Simulation summary

1. WAg in Pmma: DFT-r2SCAN density of states within about 0.2 eV of the Fermi level 0.657 states/eV per atom, mean Fermi velocity 4.610 10⁵ m/s